Simulation summary

According to LDA, the (100) surface of Hf2WIrO8 [Cmm2] (slab thickness = 10.2 Å) has a work function Φ of 5.51 eV.
At the r²SCAN level, the (100) surface of ScRuNiSi2 [I-4m2] (slab thickness = 5.8 Å) shows a work function Φ of 4.52 eV.